| Crystal | Space group | System | Method | Remark | Result |
|---|---|---|---|---|---|
| NbAuAl (112̄0) surface | No. 194 | 4.4 Å film | DFT (PBEsol) | - | mean density of states in a window of roughly ±0.2 eV centred on E_F 0.660 states/eV per atom |
| BaRu2BP | I4mm | neutral Ba vacancy, 25-atom cell, from the pure elements | DFT (PBEsol) | - | formation energy 3.56 eV |
| FeCu2Pt2Pd4 | Imm2 | - | EAM (force field) | - | V/N 13.6 A^3/atom |
| W₃MoCrN₅ | No. 156 | substitutional Ta impurity at the Mo site, 1 in 4 | DFT (PBEsol) | - | a-axis length 2.826 angstrom; c 13.99 angstrom; mean dopant-site bond length (CN = 6) 2.167 angstrom; ΔV_atom/V_atom 0.389 % |
| Sc3TiN4 | Cmmm | neutral Sc vacancy (site 2 of 2), 32-atom cell, from the pure elements | PET-OMat-S (machine-learned potential) | - | formation energy 5.45 eV |
| SrCdCr2O8 | I-4m2 | - | HSE06 hybrid DFT | - | V/N 14.3 A^3/atom |
| Sn₂Ge₂STe₃ | No. 160 | substitutional Al impurity at the Sn site (3-fold site), 1 in 8 | r2SCAN meta-GGA | - | a-axis length 4.235 angstrom; c 43.37 angstrom; mean dopant-site bond length (CN = 3) 2.316 angstrom; ΔV_atom/V_atom -2.221 % |
| In (001) surface | No. 213 | 8.1 Å film | r2SCAN+rVV10 | doubtful | mean density of states in a window of roughly ±0.2 eV centred on E_F 0.404 states/eV per atom |